Simulation summary

Co3Nb2O8 (space group #2) by SevenNet-l3i5 (machine-learned potential) => wavenumber of the lowest-lying optical phonon at the Brillouin zone centre (negative if imaginary) 97.61 cm⁻¹
LiCd2GaS4 (space group I-42m), -3% biaxial strain in the (001) plane by HSE03 => wavenumber of the lowest-lying optical phonon at the Brillouin zone centre (negative if imaginary) 69.14 cm⁻¹
PdNi2InSb (space group #156), at a pressure of 5 GPa by DFT (r2SCAN) => wavenumber of the lowest-lying optical phonon at the Brillouin zone centre (negative if imaginary) 91.98 cm⁻¹
Cu4Mg2SiGeS8 (space group #6) by hybrid DFT (HSE06) => wavenumber of the lowest-lying optical phonon at the Brillouin zone centre (negative if imaginary) 59.63 cm⁻¹
TiPb2S3Se3 (space group #156), using the TiSn2S3Se3 cell parameters by rVV10 => wavenumber of the lowest-lying optical phonon at the Brillouin zone centre (negative if imaginary) 12.58 cm⁻¹
CdIn4P4S (space group #160) by DFT (r2SCAN) => wavenumber of the lowest-lying optical phonon at the Brillouin zone centre (negative if imaginary) 36.74 cm⁻¹
Ti2Sn (space group Cmmm) by hybrid DFT (HSE06) => wavenumber of the lowest-lying optical phonon at the Brillouin zone centre (negative if imaginary) 110.2 cm⁻¹
Na2LiTaS4 (space group #111) by DFT (LDA) => wavenumber of the lowest-lying optical phonon at the Brillouin zone centre (negative if imaginary) 33.44 cm⁻¹